First-principles data

## orthorhombic AgAlSSe in #24, lead-on-aluminum substitution (Pb_Al), 1 in 8
DFT-r2SCAN results
theoretical largest spacing between adjacent energy levels near the Fermi level: 1.271 eV
theoretical energy gap between occupied and unoccupied states: 0.000 eV

## orthorhombic As₃CdCsZn₃ in #25, neutral zinc interstitial (Znᵢ), 32-atom cell
DFT-r2SCAN results
remark: doubtful
M_tot per cell: 0.296 μB
maximum local spin moment: 0.071 μB

## tetragonal AgHf₂Nb in #123
DFT-r2SCAN results
formation energy per atom: 0.01 eV per atom

## tetragonal tantalum mononitride(110) slab in #109, 9.2 Å film
MS0 results
valence band maximum below the vacuum level: 3.09 eV

## corundum-type gallia, arsenic-on-gallium substitution (As_Ga), 1 in 16
DFT-HSE06 results
theoretical largest spacing between adjacent energy levels near the Fermi level: 2.832 eV
theoretical energy gap between occupied and unoccupied states: 2.832 eV
expt.: undoped Ga2O3 (α, corundum, R-3c): band gap = 5.1 eV

## K2P2O5F2 in C2/c
DFT-r2SCAN results
a: 12.63 Å
unit cell dimension b: 7.541 Å
lattice parameter c: 7.240 Å

## orthorhombic As₂GaK₂Li(110) slab in #64, 9.6 Å film
optB88-vdW results
valence band maximum below the vacuum level: 3.45 eV

## scheelite-type strontium molybdate in #88, rhodium-on-molybdenum substitution (Rh_Mo), 25% Rh
DFT-PBEsol results
remark: doubtful
theoretical largest spacing between adjacent energy levels near the Fermi level: 1.112 eV

## rhombohedral FeLa₂LiO₆ in #148, gold-on-iron substitution (Au_Fe), 1 in 4
DFT-HSE06 results
remark: not the ground state
theoretical largest spacing between adjacent energy levels near the Fermi level: 2.662 eV
theoretical energy gap between occupied and unoccupied states: 2.662 eV
M_tot per cell: 9 μB
maximum local spin moment: 2.723 μB

## triclinic Al₆As₁₁Ga₉P₃Te in #1
PBEsol+D3(BJ) results
theoretical largest spacing between adjacent energy levels near the Fermi level: 1.010 eV
theoretical energy gap between occupied and unoccupied states: 0.000 eV

## monoclinic C₂TiZr₂ in #12, neutral titanium vacancy (V_Ti), 30-atom cell
DFT-r2SCAN results
density of electronic states g(E) within roughly 0.4 eV on either side of the Fermi level: 0.515 states/eV per atom

## Y3CuAl3Si2 in P-62m, (10-10) surface, 17.8 Å film
DFT (LDA) results
vacuum work function: 3.15 eV

## BiSbSeTe2 in R-3m, sheet, 3 layers
HISS+SOC results
conduction band minimum below the vacuum level: 5.06 eV

## trigonal GeSi₈Sn₃ in #156, phosphorus-on-silicon substitution (P_Si) (site 6 of 8), 1 in 24
DFT-PBEsol results
remark: doubtful
M_tot per cell: 0.460 μB
maximum local spin moment: 0.018 μB

## cubic cobalt phosphoselenide(001) slab in #198, 13.8 Å film
r2SCAN+rVV10 results
valence band maximum below the vacuum level: 5.26 eV

## tetragonal CdHgMg₂Te₄ in #82, neutral magnesium interstitial (Mgᵢ), 32-atom cell, from the pure elements
PET-OMat-S (machine-learned potential) results
ΔE_f: -0.41 eV